Computed values

the bond-breaking step H2O* → OH* + hydrogen adatom on ruthenium (0001) with a preadsorbed CH2CHCHCH2 density of 2.0 nm⁻² (periodic surface cell of 1.02 square nanometres) was studied in rev-vdW-DF2, where its O-H distance in the transition state (breaking bond) equals 1.42 Å, its magnitude of the transition state's imaginary frequency (rigid slab) equals 1133 cm-1, its net Bader charge on the adsorbate in the transition state equals -0.40 e and its zero-point correction to the forward barrier equals -0.19 eV.

Within rev-vdW-DF2, the dissociation of adsorbed H2O into adsorbed OH and H on Rh(100) is found to have a O-H distance in the transition state (breaking bond) of 1.33 Å, a magnitude of the transition state's imaginary frequency (rigid slab) of 1250 cm-1, a net Bader charge on the adsorbate in the transition state of -0.25 e and a zero-point correction to the forward barrier of -0.21 eV.